DFT results

CaCdNa₂Sb₂ [Pmc2₁]; r²SCAN; calculated density 4.44 g/cc; ΔE vs. competing phases 64 meV atom⁻¹; cohesive energy 2.42 eV/atom
Ca2P2S6 [P21/c]; r²SCAN; calculated density 2.50 g/cc; ΔE vs. competing phases -126 meV atom⁻¹; cohesive energy 4.11 eV/atom
P₇V₁₂Zr₂ [P6̄]; GGA-PBEsol; calculated density 6.11 g/cc; density of states at the Fermi level 0.59 per eV per atom
uranyl bromide [Cmmm]; r2SCAN+D4; calculated density 5.54 g/cc; ΔE vs. competing phases 61 meV atom⁻¹
arsenopyrite-type RuSbTe [P2₁/c]; r²SCAN; calculated density 8.69 g/cc; ΔE vs. competing phases -19 meV atom⁻¹; cohesive energy 4.06 eV/atom; vs experiment: density = 8.87 g/cm³ (arsenopyrite type, 298 K, X-ray density)
Li₂MgS₄Zr [C2/m]; r²SCAN; calculated density 3.01 g/cc; ΔE vs. competing phases 24 meV atom⁻¹; cohesive energy 4.49 eV/atom
Au₂HfPd [I4/mmm]; r²SCAN; calculated density 16.38 g/cc; ΔE vs. competing phases 48 meV atom⁻¹; cohesive energy 4.93 eV/atom; density of states at the Fermi level 0.40 per eV per atom
La₂MgO₁₀Si₃ [P1̄]; r²SCAN; calculated density 4.89 g/cc; ΔE vs. competing phases 84 meV atom⁻¹; cohesive energy 6.52 eV/atom
C₄CaN₄S₄Zn [P1̄]; r²SCAN; calculated density 2.04 g/cc; ΔE vs. competing phases 275 meV atom⁻¹; cohesive energy 4.86 eV/atom
HgIn₂PdRa [I4mm]; r2SCAN+rVV10; calculated density 9.31 g/cc; ΔE vs. competing phases 42 meV atom⁻¹; cohesive energy 2.95 eV/atom; density of states at the Fermi level 0.66 per eV per atom
rubidium dichromate [C2/c]; r2SCAN+rVV10; calculated density 3.44 g/cc; ΔE vs. competing phases -28 meV atom⁻¹; cohesive energy 4.71 eV/atom; vs experiment: Rb2Cr2O7 (triclinic, P-1): density = 3.125 g/cm³
AgBrCl [I4/mmm]; r2SCAN+rVV10; calculated density 4.74 g/cc; ΔE vs. competing phases 103 meV atom⁻¹; cohesive energy 2.35 eV/atom
CuGa₃In [I4mm]; r²SCAN; calculated density 7.21 g/cc; ΔE vs. competing phases 62 meV atom⁻¹; cohesive energy 2.96 eV/atom; density of states at the Fermi level 0.26 per eV per atom
LuY(BO3)2 [P2/c]; r²SCAN; calculated density 5.48 g/cc; cohesive energy 7.12 eV/atom
YAlGe [Cmcm]; r²SCAN; calculated density 5.15 g/cc; ΔE vs. competing phases -33 meV atom⁻¹; cohesive energy 4.59 eV/atom; density of states at the Fermi level 0.26 per eV per atom
Li2TeO3 [Cmc21]; r2SCAN+rVV10; calculated density 4.05 g/cc; ΔE vs. competing phases 76 meV atom⁻¹; cohesive energy 4.11 eV/atom
NaCuZnTe2 [I-4m2]; r2SCAN+rVV10; calculated density 5.46 g/cc; ΔE vs. competing phases 94 meV atom⁻¹; cohesive energy 2.87 eV/atom
double perovskite barium indium niobate; r²SCAN; calculated density 6.70 g/cc; ΔE vs. competing phases -61 meV atom⁻¹; cohesive energy 5.90 eV/atom
Pt2HgBi [P-6m2]; r²SCAN; calculated density 15.40 g/cc; ΔE vs. competing phases 14 meV atom⁻¹; cohesive energy 3.70 eV/atom; density of states at the Fermi level 0.41 per eV per atom
KBaBi2O6 [I-42m]; r2SCAN+rVV10; calculated density 7.45 g/cc; ΔE vs. competing phases -10 meV atom⁻¹; cohesive energy 4.26 eV/atom; density of states at the Fermi level 0.07 per eV per atom
MoNbS₄Tl₄ [Pm]; rev-vdW-DF2; calculated density 8.18 g/cc; density of states at the Fermi level 0.35 per eV per atom
tin(II) chloride phosphate [Ama2]; r²SCAN; calculated density 4.28 g/cc; ΔE vs. competing phases -9 meV atom⁻¹; cohesive energy 4.66 eV/atom
Ba2AuBi4 [Amm2]; GGA-PBE; calculated density 8.82 g/cc; ΔE vs. competing phases 55 meV atom⁻¹; cohesive energy 3.00 eV/atom; density of states at the Fermi level 0.62 per eV per atom
BaPdH3 [Pm-3m]; BEEF-vdW; calculated density 6.29 g/cc; density of states at the Fermi level 0.16 per eV per atom
Ba₂LiNaSb₂ [Pmma]; r2SCAN+rVV10; calculated density 4.57 g/cc; ΔE vs. competing phases 30 meV atom⁻¹; cohesive energy 3.21 eV/atom
Ca₃NSn [Pm3̄m]; r2SCAN+rVV10; calculated density 3.64 g/cc; ΔE vs. competing phases -3 meV atom⁻¹; cohesive energy 3.97 eV/atom; density of states at the Fermi level 0.60 per eV per atom
AsMgNa [P6₃mc]; r2SCAN+rVV10; calculated density 3.22 g/cc; ΔE vs. competing phases 83 meV atom⁻¹; cohesive energy 2.70 eV/atom
In₂Pb₂Te₃ [R3̄m]; optB88-vdW; calculated density 7.08 g/cc
H₃Sc₂ [Pm3̄m]; r²SCAN; calculated density 2.88 g/cc; ΔE vs. competing phases 380 meV atom⁻¹; cohesive energy 3.31 eV/atom; density of states at the Fermi level 0.66 per eV per atom
Li2TiSnS4 [Cm]; r²SCAN; calculated density 2.84 g/cc; ΔE vs. competing phases 85 meV atom⁻¹; cohesive energy 4.07 eV/atom
AuLi₁₀N₃ [Pmmm]; r2SCAN+rVV10; calculated density 2.98 g/cc; ΔE vs. competing phases 40 meV atom⁻¹; cohesive energy 2.88 eV/atom
cesium hexafluorovanadate(V) [R3̄]; r²SCAN; calculated density 3.64 g/cc; ΔE vs. competing phases -150 meV atom⁻¹; cohesive energy 4.44 eV/atom